When CH3CH(CH3)NC(CH2)NC(CH3)CH3* → CH3CH(CH2)NC(CH2)NC(CH3)CH3* + H* on Ni/Si-terminated NiSi(111) is calculated with harmonic transition-state theory on RPBE//rev-vdW-DF2 (remark: the surface itself rearranges), the log10 of the reverse rate coefficient in s⁻¹ per surface site at 300 °C, for unit coverages of the reacting species is -10.7.
We ran DFT (r2SCAN) on off-center N on Si's site in Ta2Si in I4/mcm and found that its ΔV_rel, 192-site supercell is -3.3 Å3, its nearest defect atom–Ta distance is 1.99 Å, its distance of the N defect atom from the centre of its site is 0.87 Å and its Q_Bader(N), defect atom is -1.57 e.
When Mo substitutional at the Si site of freestanding single-layer MoSi2N4 is calculated with dielectric-dependent range-separated hybrid r2SCAN, the favoured charge state q for EF in the middle of the gap is 0.00 e, the most positive stable charge state is 1 e and the most negative stable charge state is -1 e.
We ran B2GP-PLYP-D3(BJ)//ωB97X-D3(BJ) on the gas-phase dissociative electron attachment e⁻ + SnMe3(SiH3) → SnMe2(SiH3) + CH3⁻ (remark: not checked against measurements) and found that its thermochemical threshold at 0 K is 2.88 eV.